Calculated properties

We ran HSE06 on Al on Si's site next to Se on Si's site in diamond cubic Si in Fd-3m (charge 0, spin 1/2, about C3v symmetry, nucleus: Si with 4 Si at 2.36 Å, 3.7 Å from the atom with the most spin, mean of 6 alike) (remark: probably depends on the cell's size; the isotropic part lacks core polarization) and found that its isotropic ²⁹Si hyperfine coupling a is -16.6 MHz and its axial ²⁹Si hyperfine coupling b (A∥ = a + 2b) is -0.83 MHz.
We ran r2SCAN+rVV10//rev-vdW-DF2 on CCH2CHC adsorbed on Rh(211) with an O precoverage of 5.6 nm⁻² (surface cell area 1.07 nm²) (remark: the same calculation in rev-vdW-DF2 missed its lab check on clean surfaces; the layer rearranges into a higher form than its reference, and a lower one may exist; the search may have missed a lower arrangement of the layer; the slab's lower magnetic state isn't used) and found that its formation energy (against CH4(g) and H2(g)) is 4.54 eV and its change in adsorption energy from the clean surface (positive if weaker) is 0.80 eV.
We ran r2SCAN on Si on Y's site next to Zr on Y's site in cubic Y2O3 in Ia-3 (charge -2, on the Y site with 6 O at 2.25 to 2.33 Å and the Y site with 6 O at 2.28 Å) and found that its Bader charge of O (one atom 2.0 Å from the defect's centre) is -1.35 e, its Bader charge of O (one atom 2.1 Å from the defect's centre) is -1.40 e, its Bader charge of O (one atom 2.3 Å from the defect's centre) is -1.58 e, its Bader charge of Y (one atom 2.9 Å from the defect's centre) is 2.20 e, its Bader charge of O (one atom 3.1 Å from the defect's centre) is -1.59 e and its Bader charge of O (mean over 2 atoms 3.2 Å from the defect's centre) is -1.44 e.
When SiH2Cl2(ads) → SiHCl2(ads) + H(ads) on Si-terminated IrSi(011), axes b < a < c, at an Cl precoverage of 8.9 nm⁻² (surface cell area 1.57 nm²) is calculated with RPBE//rev-vdW-DF2 (remark: the layer rearranges into a higher form than its reference, and a lower one may exist; an adsorbed state may be short-lived), the reverse activation barrier from the separately adsorbed products is 1.25 eV.
When an In atom (neighbours O at 2.09, 2.13, 2.20, 2.21, 2.28 and 2.47 Å; nearest metal Zn at 3.05 Å) in In-Zn-O in the amorphous phase (In:Zn at. ratio 1:3) (quenched sample no. 7, free of defects) is calculated with HSE06 ΔSCF on r2SCAN geometries (remark: not checked against measurements; a learned potential made the glass), the core-level In 3d binding-energy shift (relative to its element's mean in the defect-free film) is 0.09 eV.
We ran HISS on H_i near HfO2/In-terminated InAs(001) (6.2 Å into the InAs from interface 1, the upper cation-terminated (001) face of InAs against HfO2, bonded to 1 As at charge +1, bonded to 1 In at charge -1) (remark: one site in one model; one charge is only metastable; the same calculation in HSE06 missed its lab check) and found that its transition level above valence band of InAs (+1/0) is 1.41 eV.
When wurtzite-type BeO with zinc substituted on 41.7% of the cation sites (zero pressure, single Be28Zn20O48 SQS realization, uniform (no nucleation or domain walls) switching through the layered hexagonal structure) is calculated with PBEsol (remark: not checked against measurements), the switching barrier is 248.7 meV per formula unit and the energy of the reversed state relative to the start, with the dopants left in place is 0.3 meV per formula unit.
We ran r2SCAN + transition-state theory with a kT/h prefactor on AsGaIn≡As• near Al2O3 on As-terminated In0.5Ga0.5As(001) (1.3 Å into the In0.5Ga0.5As from interface 1, the upper As-terminated (001) face of In0.5Ga0.5As against Al2O3, total charge 0, reaction: among the atoms of As-H + HCl, a step that breaks As-H and As-H and forms H-H) (remark: one path at one site in one model; a more direct path may be much lower; not checked against measurements) and found that its log10 of the zero-point-corrected forward rate per second (at 125 °C) is -9.8, its log10 of the zero-point-corrected forward rate per second (at 400 °C) is -0.3, its log10 of the zero-point-corrected reverse rate per second (at 125 °C) is -0.5 and its log10 of the zero-point-corrected reverse rate per second (at 400 °C) is 5.2.
We ran r2SCAN+rVV10//rev-vdW-DF2 on the reaction Si2H6* → 2 SiH3* on Co/Si-terminated CoSi(100) precovered with 3.4 CH2CHCH2 per nm² (1.17 nm² cell) (remark: the same calculation in rev-vdW-DF2 missed its lab check on clean surfaces' barriers; the layer rearranges into a higher form than its reference, and a lower one may exist; an adsorbed state may be short-lived; it may split as it lands; only an estimate, as no saddle converged; the slab's lower magnetic state isn't used) and found that its activation barrier from the adsorbed reactant is 1.01 eV.
When the reaction O-H* + AlEt3 → O-AlEt2* + C2H6 (first ligand exchange) on La2O3 (0001) (hexagonal, hydroxylated, 10.0 OH/nm²) (1.20 nm² surface cell) is calculated with rev-vdW-DF2//r2SCAN+rVV10 (remark: r2SCAN+rVV10 missed its lab check on barriers), the activation barrier (from the adsorbed state) is 0.59 eV, the transition-state energy (relative to the separated reactants) is -1.53 eV and the reverse barrier (from the adsorbed products) is 1.91 eV.
When the solution-phase process SiF3(N(CH3)2) + H2O → CH3(NHCH3) + SiF3(OH) (solvent: water) (1 M undissociated species in pure water, implicit solvent only) is calculated with ωB97M-V/C-PCM//B3LYP-D4 (remark: checked against only a few measurements), the Gibbs energy of reaction at 25 °C is -43.1 kJ/mol.
We ran r2SCAN ΔSCF on r2SCAN+rVV10 geometries on an N atom (in C2H6N; bonded to 2 C, and to Ti of the surface) of the adsorbed product of the step ZrCp(NMe2)3 → Zr(C5H5)(NMe2)2* + NMe2* on clean TiN(100) surface (adsorbed at a surface density of 0.86 × 10¹⁴ per cm²) (remark: not checked against measurements; the program warned about the relaxation's electronic state; the product may have lower forms) and found that its initial-state part of the N 1s shift (relative to N bonded to 2 C and Zr in gaseous ZrCp(NMe2)3, a mean over 3 such atoms, after adding the adsorbate-free surface's work function) is -0.23 eV.
When cleavage through a sheet of Ge on Si sites in the (111) plane of cobalt silicide CoSi2 in No. 225 (fluorite-type structure, 2.05 Ge per nm² (1 per 4 primitive surface cells), charge-neutral cell, cleaved between atomic planes 1.53 Å apart, Si-terminated on both sides) is calculated with r2SCAN, the traction (at a rigid opening of 2.2 Å) is 2.01 GPa.
When the protonolysis reaction Ti(OH)3Cl(g) + H2O(g) → Ti(OH)4(g) + HCl(g) is calculated with CCSD(T)//ωB97X-D3(BJ) (remark: the same calculation in ωB97M-V missed its lab check on activation energies; the saddle lies below the separated products; its basis overbinds saddles with such heavy atoms, so the barrier is probably too low), the activation enthalpy at 298 K (from separated reactants, singlet path) is 23.2 kJ/mol.
When one triplet O2 molecule in borosilicate glass (Si30B8O72 model, Si:B = 15:4) (at one cell's bottleneck, in a ring of 8 Si and 8 O atoms, centred 1.98 Å from the nearest atom of the undisturbed glass, closest contact O to B 2.60 Å) is calculated with transition-state theory on r2SCAN+rVV10 (remark: not checked against measurements; the glass is a bond-switching model; the search can miss sites where the gas takes an electron or reacts; uncertain by an order of magnitude or more; a real film may be far more permeable), the log10 of the permeability in mol/(m s Pa) (that cell's, dilute gas, 25 °C) is -22.2, the log10 of the permeability in mol/(m s Pa) (that cell's, dilute gas, 200 °C) is -19.4, the log10 of the permeability in mol/(m s Pa) (that cell's, dilute gas, 400 °C) is -17.9 and the log10 of the permeability in mol/(m s Pa) (that cell's, dilute gas, 900 °C) is -16.2.
We ran r2SCAN on Sn interstitial in a-TaB2 (relaxed from the largest voids, site-averaged) (remark: this method missed its lab check; a learned potential made the glass; other atoms move most in some hops; single hops understate the barrier to diffusion) and found that its barrier of the easiest single hop is 2.49 eV and its solution energy at the easiest hop's saddle (against bulk Sn) is 6.45 eV.